Computed values

[GFN1-xTB (tight binding)] B5P4Sb in Imm2: frequency of the lowest Γ-point optical mode (negative values denote imaginary frequencies) = 120.2 cm^-1
[r2SCAN] SrCu2O3 in Cmmm: frequency of the lowest Γ-point optical mode (negative values denote imaginary frequencies) = 120.8 cm^-1
[PET-MAD-S 1.6 (machine-learned potential)] Pb3CdS3Se in R3m: frequency of the lowest Γ-point optical mode (negative values denote imaginary frequencies) = 36.53 cm^-1
[PBEsol] GaNi2Mn in P4/mmm, in the MnIr2Ga lattice: frequency of the lowest Γ-point optical mode (negative values denote imaginary frequencies) = 73.34 cm^-1
[MACE-MPA-0 (machine-learned potential)] Ga2B2As3Sb in R3m, in the Ga2B2P3Sb lattice: frequency of the lowest Γ-point optical mode (negative values denote imaginary frequencies) = 40.81 cm^-1
[PBEsol] HfBa2S2Se2 in I4/mmm: frequency of the lowest Γ-point optical mode (negative values denote imaginary frequencies) = 58.75 cm^-1, lattice thermal conductivity at room temperature, averaged over x, y and z = 1.889 W/(m·K), κ_ph(300 K) perpendicular to the c axis = 2.222 W/(m·K), c-axis κ_lat at room temperature = 1.222 W/(m·K), average κ_L at room temperature (isotopically pure) = 1.898 W/(m·K)
[PBEsol] Al2InN3 in Imm2, (001) in-plane biaxial strain of +2.4%: frequency of the lowest Γ-point optical mode (negative values denote imaginary frequencies) = 172.3 cm^-1, lattice thermal conductivity at room temperature, averaged over x, y and z = 70.21 W/(m·K), average κ_L at room temperature (isotopically pure) = 70.50 W/(m·K)
[rVV10] Zr3S2Se4 in P3m1: frequency of the lowest Γ-point optical mode (negative values denote imaginary frequencies) = 21.83 cm^-1
[LDA] hexagonal close-packed titanium, ε_[11-20] = +1%, uniaxial: frequency of the lowest Γ-point optical mode (negative values denote imaginary frequencies) = 100.0 cm^-1
[LDA] BaCaO2 in P4/mmm: frequency of the lowest Γ-point optical mode (negative values denote imaginary frequencies) = -224.1 cm^-1
[LDA] BiLi3Se3S in Cm: frequency of the lowest Γ-point optical mode (negative values denote imaginary frequencies) = 37.99 cm^-1
[r2SCAN] InSrF6 in Fm-3m, in the CaInF6 lattice: frequency of the lowest Γ-point optical mode (negative values denote imaginary frequencies) = -85.40 cm^-1
[PET-OMAD-S (machine-learned potential)] ordered GaTe0.5Se0.5 in R-3m: frequency of the lowest Γ-point optical mode (negative values denote imaginary frequencies) = 83.34 cm^-1
[PET-OMat-S (machine-learned potential)] AgCu2SbTe4 in I-42m, at 6 GPa: frequency of the lowest Γ-point optical mode (negative values denote imaginary frequencies) = 14.53 cm^-1
[PET-MAD-S 1.6 (machine-learned potential)] HfAs in P4/nmm: frequency of the lowest Γ-point optical mode (negative values denote imaginary frequencies) = 67.47 cm^-1
[PET-OMat-S (machine-learned potential)] ordered Ba0.5Sr1.5Zn in P4mm: frequency of the lowest Γ-point optical mode (negative values denote imaginary frequencies) = 29.36 cm^-1